According to r²SCAN+rVV10, TiMgLi$_{2}$O$_{4}$ (P2/m) has a crystallographic density D$_{x}$ of 3.49 g cm⁻³ and an atomization energy per atom of 5.57 eV per atom. At the r²SCAN+U level, Ti$_{2}$MnNiLi$_{2}$O$_{8}$ (C2/m) shows a mean atomic volume of 10.2 Å³/atom. According to HSE06, Sc$_{2}$SiTe (I4$_{1}$/amd) (temperature: 300, grain: 20) (remark: without scattering by electrons; metallic, and in good metals electrons carry most of the heat; the lattice part leaves out scattering by electrons, so may be too high) has a HSE06 BTE lattice thermal conductivity κ$_{L}$ in the best-conducting direction at 300 K of 12.70 W/m-K, an isotopically pure mean κ$_{L}$ at 300 K (HSE06, BTE) of 10.94 W/m-K, an a-axis lattice thermal conductivity at 300 K (BTE, HSE06) of 12.70 W/m-K, a phononic thermal conductivity κ$_{ph}$ parallel to the crystallographic b axis at 300 K from the BTE at the HSE06 level of 12.70 W/m-K and a c-axis lattice thermal conductivity at 300 K from the Boltzmann transport equation with HSE06 of 6.57 W/m-K. At the HSE06+D3 level, sodium antimony disulfide (C2/m) shows a formation energy of -0.78 eV per atom. At the r²SCAN+rVV10 level, Sn$_{3}$BaS$_{4}$ (Pm) shows a κ$_{L}$ along a at 300 K (BTE, r2SCAN) of 1.01 W/m-K, a κ$_{L}$ along b at 300 K (r2SCAN, phonon BTE) of 1.53 W/m-K, a c-axis lattice thermal conductivity at 300 K from the Boltzmann transport equation with r2SCAN of 0.92 W/m-K, a κ-weighted median phonon MFP (r2SCAN, BTE, 300 K) of 10.9 nm, an isotopically pure average lattice thermal conductivity at 300 K (r2SCAN, BTE) of 1.16 W/m-K and a fractional four-phonon contribution to the inverse lifetime of heat-carrying phonons at 300 K from Boltzmann transport theory at the r2SCAN level of 17.2 %. According to r²SCAN, HfPbS$_{3}$ (Pnma) has a B$_{0}$ of 32 GPa. According to r²SCAN, Sr2NiSi (R3m) (remark: the magnetic order is undecided) has a highest magnetic moment on any atom of 0.08 μB, a magnetic polarization J of 0.01 T and an absolute spin polarisation at the Fermi level of 11 %. At the r²SCAN level, Ni$_{3}$Ba$_{2}$N$_{2}$ (Aea2) shows a mean atomic volume of 19.3 Å³/atom. According to r²SCAN, from the optical spectrum, Ni$_{3}$Fe$_{7}$ (C2/m) has a Drude plasma frequency of 6.34 eV. At the r²SCAN level, InV$_{2}$C (P6$_{3}$/mmc) shows a crystallographic density D$_{x}$ of 7.17 g cm⁻³, an energy relative to competing phases of -4 meV per atom, an atomization energy per atom of 5.28 eV per atom and a total density of states (TDOS) at E$_{F}$ of 0.60 per eV per atom. At the r²SCAN+U level, NiGeF$_{6}$ (R$\bar{3}$) (remark: without scattering by spins) shows a lattice thermal conductivity along the a axis at 300 K from the Boltzmann transport equation with r2SCAN+U of 7.99 W/m-K, a lattice thermal conductivity along the b axis at 300 K (BTE, r2SCAN+U) of 7.99 W/m-K, a κ$_{L}$ along c at 300 K (r2SCAN+U, phonon BTE) of 10.90 W/m-K, a phonon thermal conductivity κ$_{ph}$ in the direction where it is highest, from the Boltzmann equation with r2SCAN+U at 300 K of 10.90 W/m-K and an average lattice thermal conductivity of the isotopically pure crystal at 300 K (BTE, r2SCAN+U) of 9.02 W/m-K. According to r²SCAN, rock-salt titanium nitride (Fm$\bar{3}$m) has a r2SCAN pairing gap variation over the Fermi surface, with spin-orbit correction if any of 36 %, a clean-limit London penetration depth (r2SCAN, with any spin-orbit correction) of 33 nm, a clean-limit coherence length of 49 nm, a λ × mean-squared phonon energy from r2SCAN (SOC correction included, if any) of 1271 meV² and a r2SCAN logarithmically averaged phonon energy ħω_log, with the spin-orbit coupling correction if any of 33.6 meV.